compound & symmetry & case & theory & remark & result & expt. \\
\hline
cubic AlLaO$_{3}$ & - & - & PBEsol & - & a 3.767 Å; theoretical density 6.643 g/cm3; mean distance to the closest neighbouring atom 2.040 Å; average distance between La and its 12 nearest neighbours 2.664 Å & a = 3.818 Å (ideal cubic perovskite); AlLaO3 (rhombohedral perovskite, R-3c): density 6.51 g/cm³ \\
HfZr2N3 & I4/mmm & (001) surface, 13.7 Å film & LDA & - & theoretical VBM–CBM gap 0.00 eV & - \\
RuNi (11-20) & R-3m & 5.2 Å thick & MACE-MPA-0 (machine-learned potential) & - & surface formation energy 2.48 J m⁻² & - \\
epsilon-Cu3Sn & Pmmn & - & LDA (VWN) & - & mean density of states in a window of roughly ±0.2 eV centred on E$_{F}$ 0.266 states/eV per atom & - \\
ZnMgGeO$_{4}$ & C2/m & - & LDA & doubtful: it includes the strain energy of another functional's geometry & ΔE$_{f}$ -2.14 eV atom⁻¹ & - \\
MoSeTe & P-3m1 & 2D form, 4L & r2SCAN+D3(BJ) & - & electron affinity (EA) 4.47 eV & - \\
Sn$_{2}$CdCaO$_{6}$ & R3 & - & PBE & - & V/N 13.8 Å^3/atom & - \\
NiAgIn & P3m1 & - & PBEsol & - & C$_{33}$ 189.1 GPa; C$_{44}$ 27.23 GPa; Poisson's ratio (Voigt–Reuss–Hill average) 0.409; v$_{L}$ (polycrystal) 4.021 km/s; polycrystalline transverse sound velocity 1.579 km/s; Debye temperature Θ$_{D}$ from the average sound velocity 212.9 K & - \\
CuMn$_{4}$ (10-11) & R-3m & 6.4 Å thick & PBEsol & doubtful & surface formation energy 3.26 J m⁻² & - \\
MoW$_{4}$N$_{5}$ & P-6m2 & Va$_{\mathrm{N}}$[0] center (site 3 of 3), 40-atom supercell, elemental reference states & PBEsol & - & formation energy -0.05 eV & - \\
TiZr$_{2}$Hf$_{3}$N$_{6}$ & C2/m & - & r²SCAN & - & mean density of states in a window of roughly ±0.4 eV centred on E$_{F}$ 0.328 states/eV per atom & - \\
SnTiSe$_{4}$ & P2$_{1}$/m & In$_{\mathrm{Sn}}$ center, x_In = 25% & PBE+D3(BJ) & - & mean density of states in a window of roughly ±0.4 eV centred on E$_{F}$ 0.329 states/eV per atom & - \\
SrPdAuGe2 & F222 & - & r²SCAN & - & mean density of states in a window of roughly ±0.4 eV centred on E$_{F}$ 0.426 states/eV per atom; mixing energy relative to SrPd$_{2}$Ge$_{2}$ and SrAu$_{2}$Ge$_{2}$ in the I4/mmm structure 4.688 meV atom⁻¹ & - \\
AlNiCoFe (110) & P4mm & 6.1 Å thick & EAM (force field) & - & surface formation energy 1.61 J m⁻² & - \\
Sc$_{3}$BiSeTe$_{5}$ & Cm & 2D form, 1L nanosheet & r2SCAN+D3(BJ)+SOC & doubtful: it includes the strain energy of another functional's geometry & cleaving energy 0.34 J m⁻² & - \\
TaNbP2 & Pmm2 & (110) surface, 10.5 Å film & PBEsol & - & vacuum work function 3.99 eV & - \\